Simulation summary

According to rev-vdW-DF2, a 5-layer stack of BN in Ab Ca Ab Bc Ca stacking (stacking sequence read from the bottom up, capital letters denote anions) (remark: not checked against measurements) has an interlayer distance between the facing atomic planes of layers 1 and 2 from the bottom of 3.269 angstrom, an interlayer distance between the facing atomic planes of layers 2 and 3 from the bottom of 3.259 angstrom, an interlayer distance between the facing atomic planes of layers 3 and 4 from the bottom of 3.261 angstrom and an interlayer distance between the facing atomic planes of layers 4 and 5 from the bottom of 3.272 angstrom.
At the DFT-LDA level, a 5-layer WS2 slab with the stacking sequence AbA-BcB-CaC-AbA-BcB (stacking sequence read from the bottom up, capital letters denote anions) (remark: not checked against measurements) shows an interlayer distance between the facing atomic planes of layers 1 and 2 from the bottom of 2.937 angstrom, an interlayer distance between the facing atomic planes of layers 2 and 3 from the bottom of 2.943 angstrom, an interlayer distance between the facing atomic planes of layers 3 and 4 from the bottom of 2.943 angstrom and an interlayer distance between the facing atomic planes of layers 4 and 5 from the bottom of 2.937 angstrom.
According to optB86b-vdW, a 5-layer stack of WSe2 in AbA BcB CaC AcA CaC stacking (stacking sequence read from the bottom up, capital letters denote anions) (remark: not checked against measurements) has an interlayer distance between the facing atomic planes of layers 1 and 2 from the bottom of 3.197 angstrom, an interlayer distance between the facing atomic planes of layers 2 and 3 from the bottom of 3.198 angstrom, an interlayer distance between the facing atomic planes of layers 3 and 4 from the bottom of 3.188 angstrom and an interlayer distance between the facing atomic planes of layers 4 and 5 from the bottom of 3.188 angstrom.
According to r²SCAN+rVV10, a 7-layer MoS2 slab with the stacking sequence AbA-BcB-CaC-AbA-BcB-CaC-AbA (stacking sequence read from the bottom up, capital letters denote anions) has an interlayer distance between the facing atomic planes of layers 1 and 2 from the bottom of 3.104 angstrom, an interlayer distance between the facing atomic planes of layers 2 and 3 from the bottom of 3.092 angstrom, an interlayer distance between the facing atomic planes of layers 3 and 4 from the bottom of 3.089 angstrom, an interlayer distance between the facing atomic planes of layers 4 and 5 from the bottom of 3.089 angstrom, an interlayer distance between the facing atomic planes of layers 5 and 6 from the bottom of 3.093 angstrom and an interlayer distance between the facing atomic planes of layers 6 and 7 from the bottom of 3.104 angstrom.